First-principles data

At the r²SCAN level, zinc-blende cobalt mononitride (biaxial ε_∥ = +2%, (110) plane) shows a cell volume per atom of 9.5 A^3/atom.